First-principles data

- CoNiSn4Y2 (space group Pm): r²SCAN logarithmic volume derivative of the magnetic moment 2.46, bulk modulus 80.4 GPa
- BrCl2NY2 (space group C2/m): r²SCAN+rVV10 E_hull 21 meV/atom, cohesive energy (E_coh) 5.31 eV/atom, theoretical density 3.91 g/cm3